| Compound | Symmetry | Case | Method | Average volume per atom [Å3/atom] |
|---|---|---|---|---|
| BeSe | P63/mmc | at 6 GPa | HSE06 | 13.8 |